Simulation summary

CuSe2Cl (P21/c, monoclinic); r2SCAN+rVV10; exfoliation energy: 18.7 meV/Å²; exfoliation energy: 86 meV/atom; layer ionisation energy: 5.67 eV; layer electron affinity: 4.73 eV
3R-silver gallium oxide, C_O, Δμ from equilibrium with the host's decomposition products; r2SCAN with HSE06 band edges (remark: further charges may be stable); formation energy with Fermi level at valence band top (charge -2): 12.45 eV